An O atom (bonded to 2 Ga and 1 Zn at 1.82 to 2.06 Å) (the higher in coupling of 2 such) in Ga-Zn-O in the amorphous phase (Ga:Zn at. ratio 5:1) (defect-free, melt-quenched sample 4) was studied in r2SCAN with semicore states (remark: such values missed their lab check; a learned potential made the glass), where its nuclear quadrupole coupling constant C_Q of ¹⁷O equals 4.53 MHz.
An O atom (bonded to 1 In and 2 Ga at 1.86 to 2.24 Å) in a-In–Ga–Zn–O with cation ratio In:Ga:Zn = 3:2:1 (defect-free, melt-quenched sample 5) was studied in LAK on r2SCAN geometries (remark: such values missed their lab check; a learned potential made the glass), where its nuclear quadrupole coupling constant C_Q of ¹⁷O equals 5.13 MHz.
An O atom (bonded to 3 In and 1 Zn; 3.58 Å from the defect) at interstitial H (charge -1; as H on metal; nearest metals In at 1.8 Å, Zn at 2.7 Å, In at 2.8 Å, Zn at 2.9 Å and Zn at 2.9 Å) in amorphous In-Zn oxide (In:Zn = 1:5) was studied in HSE06 on r2SCAN geometries (remark: such values missed their lab check; a learned potential made the glass; usually not the lowest form at this charge; includes a lasting rearrangement of the glass), where its nuclear quadrupole coupling constant C_Q of ¹⁷O equals 2.90 MHz.
Within LAK on r2SCAN geometries, an O atom (bonded to 2 Ga and 1 Zn at 1.82 to 1.94 Å) in a-In–Ga–Zn–O with cation ratio In:Ga:Zn = 1:4:1 (defect-free, melt-quenched sample 6) (remark: such values missed their lab check; a learned potential made the glass) is found to have a nuclear quadrupole coupling constant C_Q of ¹⁷O of 5.16 MHz.